Computed values

BiInCsH in P3m1 by r2SCAN+rVV10 -> electron density of states mass 0.073 m_e, effective density of conduction states at 300 K 4.9e+17 per cm³, distance to the next conduction band 2.81 eV, hole mass 0.41 m_e, hole density of states mass 1.1 m_e, effective density of valence states at 300 K 3e+19 per cm³
MgFe3O(PO4)3 in P21/m by r2SCAN+U shifted to the HSE06 gap -> onset of direct absorption at 1 per μm 3.62 eV, calculated onset above band gap 0.35 eV, onset of direct absorption at 10 per μm 3.95 eV, direct absorption at 589 nm 0.00 per μm, efficiency of an ideal solar cell 0.5 μm thick by direct absorption 0.8 %